## gallium aluminum arsenide (GaAl4As5) [I-4]
PBE+D3(BJ) results
harmonic average of the effective mass of holes over crystal directions: 0.211 m_e

## tantalum niobium carbide (Ta2Nb4C3) [C2/m]
GGA-PBEsol results
DOS near E_F (about ±0.4 eV): 0.415 states/eV per atom

## chalcostibite copper antimony disulfide [Pnma], (010)-oriented surface, 3.8 Å thin film
GGA-PBE results
IP: 4.92 eV
measured: CuSbS2 (Pnma): ionisation energy = 4.98 eV (thermally treated, after in vacuo surface cleaning, residual Na and oxide, XPS)

## magnesium zirconate [R3c], (11-20)-oriented surface, 5.3 Å thin film
rigid-ion Morse (force field) results
specific surface energy: 1.76 J m⁻²

## InAlPAs [P3m1], (11-20) surface, 6.1 Å film
PBE+D3 results
IP: 5.43 eV

## hexagonal-diamond germanium, (10-10)-oriented surface, H-terminated 10.4 Å slab
GGA-PBEsol results
nucleus-to-nucleus film thickness excluding hydrogen atoms: 7.988 angstrom
smallest separation between two non-hydrogen atoms: 2.444 angstrom

## AuPS4 [I-4], (100)-oriented surface, 16.4 Å thin film
HSEsol results
E_vac − E_CBM: 5.51 eV

## hexagonal tantalum diboride, neutral interstitial H atom, +0.75% biaxial strain in the (0001) plane, 24-atom supercell
r²SCAN results
DOS near E_F (about ±0.4 eV): 0.303 states/eV per atom

## barium zirconium tantalum oxide (Ba2ZrTaO6) [Fm-3m]
GGA-PBEsol results
mass density: 7.602 g cm⁻³
mean distance to the closest neighbouring atom: 2.206 angstrom
lattice parameter a: 8.251 angstrom
average distance between Zr and its 6 nearest neighbours: 2.109 angstrom
average distance between Ta and its 6 nearest neighbours: 2.016 angstrom

## Al-Cu compound AlCu [C2/m], (001)-oriented surface, 4.3 Å thin film
r²SCAN results
DOS near E_F (about ±0.2 eV): 0.400 states/eV per atom

## calcium nickel arsenide (CaNi2As2) [I4/mmm], (100)-oriented surface, 6.2 Å thin film
GGA-PBE results
mean distance to the closest neighbouring atom: 2.451 angstrom
geometric slab thickness excluding atomic radii: 4.445 angstrom
minimum nearest-neighbour distance: 2.271 angstrom

## Au-Ag compound AuAg3, thin film exposing the (0001) face, ~10 Å thick
GGA-PBEsol results
calculated E_gap: 0.00 eV

## Ga4AlPAs4 [Cm], neutral Ga vacancy (site 1 of 4), 30-atom cell
GGA-PBEsol results
average outward relaxation of the first-neighbor shell around the defect: -0.296 angstrom
maximum host-atom displacement Δr_max: 0.318 angstrom

## RbPb2AsBr2 [P-6m2], (11-20)-oriented surface, 8.6 Å thin film
r²SCAN+rVV10 results
specific surface energy: 0.36 J m⁻²

## osmium diselenide [Pnnm], (010)-oriented surface, 6.0 Å thin film
GGA-PBEsol results
IP: 5.04 eV

## Ba2TiMnSb4 [I-4m2], (100) surface, 11.1 Å film
GGA-PBE results
remark: doubtful
net magnetic moment μ: 0.47 μB per atom

## Hf2CO [R-3m], (10-10)-oriented surface, 3.7 Å thin film
MACE-MPA-0 (machine-learned potential) results
specific surface energy: 2.28 J m⁻²

## CuPt-ordered In2PAs, (11-20)-oriented surface, 10.6 Å thin film
PBE+D4 results
E_vac − E_CBM: 4.07 eV

## tantala [Pmmn], (010)-oriented surface, 13.1 Å thin film
GGA-PBE results
E_vac − E_CBM: 4.56 eV
measured: Ta2O5 (phase not stated): electron affinity = 3.3 eV

## Bi3SbS3Te3, neutral S vacancy (next to 5 Bi and 1 Sb) in a sheet, 20-atom cell
r²SCAN results
remark: doubtful
E_vac − E_CBM: 4.48 eV

## manganese nickel zinc telluride (MnNiZn2Te4) [Pmm2], +2% biaxial strain in the (001) plane, {001} in the parent tetragonal cell
GGA-PBE results
remark: doubtful: the moment doesn't fit the electron count, so bands are partly filled on this k-mesh
largest atomic spin magnetic moment: 4.047 Bohr magnetons

## BiSbAs2O10 [P-1], neutral O vacancy (site 2 of 5), relative to the pure elements, supercell of 28 atoms
DFT-LDA results
remark: doubtful: it includes the strain energy of another functional's geometry
E_f: 2.37 eV

## hexagonal CaLi2, (10-10)-oriented surface, 10.6 Å thin film
GGA-PBEsol results
mean distance to the closest neighbouring atom: 3.170 angstrom
geometric slab thickness excluding atomic radii: 8.773 angstrom
minimum nearest-neighbour distance: 2.997 angstrom

## SnSiO4 [Pc]
GGA-PBEsol results
heat of formation: -2.08 eV per atom